When triclinic Zn2GeSiBiSb3 [P1] is calculated with HSE06, the theoretical band-gap energy is 0.4 eV.